Compound & Case & Functional & Remark & Result \\
\hline
a free-standing (011) film of 8 cation layers cut from polar orthorhombic (Pca21) Hf0.5Zr0.5O2 & polar axis c, Hf and Zr in alternate planes, with 2 × (F⁻ added on the positive face and O replaced by F on the negative face) per 37 Å² cell & HSE06 on r²SCAN+rVV10 geometries & not checked against measurements; it may have no barrier to the lower form; only metastable; the k-mesh can miss a band edge & electron affinity of the P+ face measured from the bulk E$_C$ 1.14 eV; E$_{ea}$ relative to the bulk conduction-band edge (negatively polarised face) 0.88 eV \\
freestanding (001)-oriented film of GeO$_2$ in the α-PbO$_2$ structure (Pbcn, 6 cation layers thick) & 2×1 slab supercell, top and bottom each binding 5 H$_2$O per 46 Å² cell, (hkl) in the 4.3 × 5.3 × 4.8 Å setting & one-shot HSE06 on r²SCAN+rVV10 orbitals and geometries & not checked against measurements; some molecules are loosely bound and turn easily; sensitive to the arrangement of H; the k-mesh can miss a band edge & electron affinity from the bulk CBM, averaged over both surfaces 4.23 eV \\
a free-standing (112) film of 8 cation layers cut from tetragonal (P42/nmc) HfO2 & indexed on a 3.6 × 3.6 × 5.2 Å cell, with 1 × (O replaced by NH) on each face per 36 Å² cell & one-shot HSE06 on r²SCAN+rVV10 orbitals and geometries & not checked against measurements; it may have no barrier to the lower form; sensitive to the arrangement of H; only metastable; the k-mesh can miss a band edge & electron affinity from the bulk CBM, averaged over both surfaces 0.89 eV \\